First-principles data

N2 adsorbed on Si-terminated ZrSi2(021) (axes c < a < b) | detailed balance with unit sticking on r²SCAN+rVV10//rev-vdW-DF2 (remark: the same calculation in rev-vdW-DF2 missed its lab check on binding energies) | base-10 logarithm of the desorption rate constant in s⁻¹ at 200 °C 12.0 | base-10 logarithm of the desorption rate constant in s⁻¹ at 300 °C 12.5 | base-10 logarithm of the desorption rate constant in s⁻¹ at 400 °C 12.9
gaseous WI6⁺, doublet, rearranged, cation of: tungsten hexaiodide | ωB97X-D3(BJ) | vibrational zero-point energy 0.114 eV | lowest vibrational frequency in the harmonic approximation 16 cm⁻¹ | highest harmonic vibrational frequency 261 cm⁻¹
aqueous-phase Si-Si bond-breaking reaction of HF with SiH(GeH₃)₂-SiH₃ (a model compound for SiGe), 3 extra explicit H2O, [etchant] = 1 M, direct route, no adduct | ωB97M-V/SMD//B3LYP-D4 (remark: this method missed its lab check) | free energy of the pre-reaction complex with respect to the isolated reactants at 25 °C 29.6 kJ mol⁻¹ | Gibbs energy at 25 °C of the activated complex (forming Si···F, breaking Si···Si, transfer of 3 H) minus that of the isolated reactants 119.0 kJ mol⁻¹ | product-complex free energy at 25 °C, referenced to the free reactants -43.9 kJ mol⁻¹
OH-terminated a-MoO₃ (4.1 OH/nm²) as a model for molybdenum native oxide, reaction O-H* + MoCl5 → O-MoCl4* + HCl at a full inhibitor layer of 3-hexyne (bound by hexyne + H* → C6H11*; 2.7 per nm²), less one molecule per cell,, 10 Pa gas pressure, 1.46 nm² cell | transition-state theory on rev-vdW-DF2//r²SCAN+rVV10 (remark: not checked against measurements; from a constrained structure, not a true saddle; one patch of a glass that a learned potential made; the constraint may raise the top; the products lie above the transition state; with estimated vibrations) | activation energy for reaction out of the adsorbed state from the Arrhenius equation at 400 °C 0.47 eV | lg(k/s⁻¹) for the reaction starting from the adsorbed state, 400 °C 11.1 | log10 of the reaction probability per surface collision at 400 °C -2.9
Sc-substituted wurtzite GaN (29.2% cation-site substitution), zero external stress, single Ga₃₄Sc₁₄N₄₈ SQS cell, lowest-lying free (unconstrained) switching path found, 48-f.u. cell | r²SCAN+rVV10 (remark: not checked against measurements) | energy barrier to polarisation reversal, ΔE_b 88.3 meV per formula unit
gaseous POF3, name: phosphoryl fluoride | ωB97M-V without VV10//ωB97X-D3(BJ) (remark: not checked against measurements) | electronic contribution to the mean static polarizability 3.90 Å³
dried amorphous SiO2, with strained, exposed Si and 1.4 free OH per nm², surface Si atom (bonded to 4 O, and to S of the adsorbate; 1.5 Å below the adsorbate-free surface's top heavy atom) beside intact adsorbed BuSH, coverage 0.69 per nm² | r²SCAN+rVV10 (remark: one small patch, and a learned potential made the glass; the surface is metastable, as it has a lower form) | d_min(Si–O) 1.69 Å | maximum bond distance r_max(Si–O) 1.73 Å | Si–S(ads) bond length 2.34 Å
decomposition of adsorbed Ir(C₂H₄)(CO)₃ to adsorbed Ir(CO)₃ and adsorbed C₂H₄ on the Ir(111) surface | optB88-vdW//rev-vdW-DF2 (remark: the same calculation in rev-vdW-DF2 missed its lab check; a ligand is bound by another atom than usual; an earlier saddle may be higher) | activation energy from the adsorbed reactant 1.10 eV
reaction Al(N(CH3)2)2(iPr-amd)* → Al(N(CH3)2)2* + iPr-amd* on Al/Co-terminated CoAl(110), iPr-amd: N,N'-diisopropylacetamidinate | harmonic transition-state theory on RPBE//rev-vdW-DF2 | log10 of the reverse rate coefficient in s⁻¹ per surface site at 300 °C, for unit coverages of the reacting species 5.9 | reactive sticking coefficient at 300 °C (log10) -22.3
a shorted capacitor of tetragonal (P4mm) BaTiO3 (001) between SrO-ended SrRuO3(001) electrodes, 25 cation planes thick, ending in TiO2, cubic perovskite SrRuO3 strained to fit the film, abrupt single-domain model, at the interface that the polarization points toward | r²SCAN+rVV10 (remark: not checked against measurements) | number of contacts from film Ti to electrode O, normalized by interface area 6.4 per nm² | minimum d(Ti–O) across the interface (film Ti, electrode O) 1.83 Å | average contact length d_avg from titanium in the film to oxygen in the electrode 1.83 Å | number of contacts from film O to electrode Sr, normalized by interface area 25.4 per nm² | minimum d(O–Sr) across the interface (film O, electrode Sr) 2.81 Å | average contact length d_avg from oxygen in the film to strontium in the electrode 2.81 Å
gaseous SiN, name: silicon mononitride | ωB97X-D3(BJ) | vibrational zero-point energy 0.035 eV | harmonic frequency 567 cm⁻¹
3.0×10²¹ cm⁻³ Al-doped SiC (polytype 4H, P63mc, Si-site dopant fraction 6.25%), periodic supercell, dopant charge state q = 0, h site next to 4 C, undoped r2SCAN cell parameters, site point group 3m, SOC not included | HSE06 on r²SCAN geometries (remark: not checked against measurements; another form is close in energy, and other methods may prefer it) | shift caused by doping in the lowest of the levels split from the top of the valence band -0.357 eV | spectral weight in the lowest-energy level arising from valence band edge splitting 22 % | doping-induced shift of the second-lowest sublevel of the split valence band edge 0.346 eV | VBM spectral weight (second split component from the bottom) 76 %
free pair of neutral fluorine and aluminum atoms, lowest state identified, spin-unrestricted SCF | scalar-relativistic MP2 (remark: unlike r2SCAN's) | number of unpaired electrons (n_α − n_β) at r = 0.1 Å 4
amorphous InGaZnO_x (In/Ga/Zn molar ratio 4/2/3), O atom (neighbours Zn at 1.80 Å (which has 3 O), In at 2.07 Å (6 O), In at 2.14 Å (6 O)), quenched, defect-free, sample ID 1, 1 eV broadening applied, energy calibrant: measured ZnO peak | LAK with a full core hole on r²SCAN geometries (remark: not checked against measurements; a learned potential made the glass) | cross section at the 1st of 3 maxima in the O K-edge NEXAFS spectrum 1.22 Mb | O K-edge XAS peak cross-section (peak 2 of 3) 0.55 Mb | σ_abs at the 3rd of 3 O K-edge peaks 0.56 Mb
bare Mo(110), MoCl5 adsorbed on a full inhibitor layer of trimethoxy(phenyl)silane (bound by SiPh(OMe)3 → SiC9H13O3* + ½ H2; 1.3 per nm²), 1.54 nm² cell | transition-state theory on optB88-vdW//r²SCAN+rVV10 (remark: not checked against measurements; with estimated vibrations) | Arrhenius activation energy for molecular desorption (400 °C) 3.48 eV | log10[k_des,mol (s⁻¹)] at 250 °C -15.5 | log10[k_des,mol (s⁻¹)] at 400 °C -8.0 | log10[k_des,mol (s⁻¹)] at 550 °C -3.2
clean Ru(0001), reaction Ru(dmbd)(CO)3 → Ru(dmbd)(CO)2* + CO* (Ru(dmbd)(CO)3 = tricarbonyl(2,3-dimethylbutadiene)ruthenium) at a full inhibitor layer of acetylacetone (enol) (bound by Hacac → C5H7O2* + ½ H2; 2.5 per nm²), less one molecule per cell,, simulation cell cross-section 1.57 nm² | rev-vdW-DF2//r²SCAN+rVV10 (remark: not checked against measurements) | reaction energy to the adsorbed products, relative to the separated reactants -2.79 eV
Ti2AlC (P63/mmc), B trapped at a vacancy of Al, B next to 4 Al and 4 Ti, including the vacancy's formation, B taken from α-rhombohedral B, removed Al referred to the pure element | RPBE on rescaled r²SCAN geometries (remark: not checked against measurements) | energy of solution ΔE_sol (ZPE not included) 2.35 eV
amorphous InGaZnO₄ with 6.9 OH/nm², reaction SiMe3(NMe2) → SiMe3* + NMe2* (SiMe3(NMe2) = (dimethylamino)trimethylsilane), simulation cell cross-section 1.16 nm² | r²SCAN+rVV10 (remark: one patch of a glass that a learned potential made; the slab has a lower form) | Si-O distance of the bond formed in the reaction, in the product geometry 1.68 Å | N-Ga distance of the bond formed in the reaction, in the product geometry 1.86 Å
S at the Σ13 (431)[-111] symmetric tilt grain boundary in fcc Cu, substituting for Cu, 1.02 solute atoms per nm² | LAK + Landauer transport (remark: the same calculation in r2SCAN missed its lab check on pure metals' clean boundaries; may not be converged) | excess specific resistance relative to the clean boundary 0.138 fΩ m² | RA 0.285 fΩ m² | mean electron reflection probability 24.7 % | G/A (Landauer) 0.8688 ×10¹⁵ S/m²
aqueous Si-O scission with NH₃ as the etching species (Si(OSiH₃)(OH)₂-OSiH₃ cluster for SiO₂), associative attack at 1 molar etchant, with 3 more water molecules included explicitly | LC-ωPBE-D3(BJ)/SMD//B3LYP-D4 (remark: this method missed its lab check) | free energy of the pre-reaction complex with respect to the isolated reactants at 25 °C 11.9 kJ mol⁻¹ | free energy of the Si–N bond-forming transition state TS1 relative to the isolated reactants at 25 °C 59.3 kJ mol⁻¹ | free-energy difference at 25 °C (first intermediate, an adduct, minus separated reactants) 43.5 kJ mol⁻¹ | G(TS2) − ΣG(isolated reactants) for the Si–O bond-forming step at 25 °C 86.8 kJ mol⁻¹ | relative Gibbs energy of the adduct INT2 (25 °C, separated reactants as zero) 81.8 kJ mol⁻¹ | Gibbs energy ΔG of transition state 3 (involving 3 hydrogen transfers) at 25 °C referenced to the reactants at infinite separation 116.9 kJ mol⁻¹
amorphous InGaZnO_x (In/Ga/Zn molar ratio 1/2/1), Zn atom (neighbours O at 1.92, 1.95, 2.11 and 2.34 Å; H at 1.78 Å; nearest metal In at 3.22 Å; 1.78 Å from the defect) at interstitial H (charge 0; as H on metal; nearest metals Zn at 1.8 Å, Ga at 2.5 Å, Ga at 2.9 Å, Ga at 3.0 Å and Ga at 3.1 Å) | HSE06 on r²SCAN geometries (remark: a learned potential made the glass; the isotropic part lacks core polarization; this form is never the stable one in HSE06) | isotropic value of the ⁶⁷Zn hyperfine A tensor -11.4 MHz | principal value of A(⁶⁷Zn) with the smallest magnitude 6.8 MHz | intermediate-magnitude principal value of the ⁶⁷Zn hyperfine tensor -19.7 MHz | largest-magnitude principal component of the zinc-67 hyperfine interaction -21.3 MHz
the gas-phase reaction Ru(EtCp)(dmpd) → Ru(dmpd) + EtCp, dmpd: 2,4-dimethylpentadienyl | PBE0-D3(BJ) (remark: not checked against measurements) | bond dissociation enthalpy at 298 K 512.8 kJ mol⁻¹ | ΔS_rxn at 298 K and 1 bar 236 J/(mol K)
cleavage of the Si–N bond of the silicon nitride cluster model Si(NHSiH₃)(NH₂)₂-NHSiH₃ by HF in aqueous solution, associative attack at 1 molar etchant, with 3 more water molecules included explicitly | ωB97M-V/C-PCM//B3LYP-D4 (remark: this method missed its lab check; the change with temperature is unreliable; probably overstates the barrier, as another protonated group would leave first; ωB97M-V's Si-N barriers are far below those from measured etch rates) | common logarithm of the transition-state theory (TST) rate per bond per second in 1 molar etchant at 80 °C 2.0
cubic YSn₃, (111)-oriented single crystal, current direction [101̄], completely diffuse boundary scattering at the surfaces | r²SCAN + a Boltzmann size-effect model (remark: not checked against measurements; its bulk resistivity comes from a calculation that missed its lab check; the phonons aren't converged) | resistivity of a 5 nm wide square wire at 295 K 44.8 μΩ cm | resistivity of a 10 nm wide square wire at 295 K 36.0 μΩ cm | resistivity of a 20 nm wide square wire at 295 K 31.9 μΩ cm